First-principles data

| Formula | Symmetry | Functional | Bulk modulus K [GPa] |
|---|---|---|---|
| Cu8Ru | I4/mmm | r2SCAN | 176 |
| Ni9ZnSi2 | P4/mmm | PET-OMat-S (machine-learned potential) | 203 |